α-cristobalite SiO2(101) with 4.9 single silanols per nm², band of the O-H stretch of weakly hydrogen-bonded OH bonded to Si (the higher in wavenumber of 2 such; one mode per cell) at the reacting site before the step O-HfBr3* + H → O-HfBr2* + HBr (earlier: HfBr4 binds at O-H and loses Br as HBr), 1.6 nm² cell by GGA-PBEsol (remark: not checked against measurements) → out-of-plane IR intensity per cell 180 km/mol